Computed values

r²SCAN run on intermetallic Sc2TaCo9 (space group #166) finished: electrons per atom (filled shells, Sc 3d) = 2.0, band centre from the Fermi level (filled shells, Sc 3d) = -2.35 eV, electrons per atom (filled shells, Ta 5d) = 4.0, band centre from the Fermi level (filled shells, Ta 5d) = -2.70 eV, electrons per atom (filled shells, Co 3d) = 7.8, band centre from the Fermi level (filled shells, Co 3d) = -2.76 eV
r²SCAN run on TaNi6Sn (space group P4/mmm) finished: states at the Fermi level per eV per atom of its element (Ta 5d) = 0.55, states at the Fermi level per eV per atom of its element (Ni 3d) = 0.44, states at the Fermi level per eV per atom of its element (Sn 5s) = 0.007, states at the Fermi level per eV per atom of its element (Sn 5p) = 0.60
r2SCAN+rVV10 run on K3LaY2Se6 (potassium lanthanum yttrium selenide) (space group #12) finished: nearest neighbours (Y–Se) = 2.89 Å, nearest neighbours (La–Se) = 3.00 Å, nearest neighbours (K–Se) = 3.23 Å
r²SCAN run on Ag2HfS3 (silver hafnium sulfide) (space group #64) finished: bulk over shear modulus = 3.45, longitudinal sound speed = 4.00 km/s, transverse sound speed = 1.83 km/s, mean sound speed = 2.06 km/s, Debye temperature = 225 K, minimum lattice thermal conductivity = 0.57 W/(m K)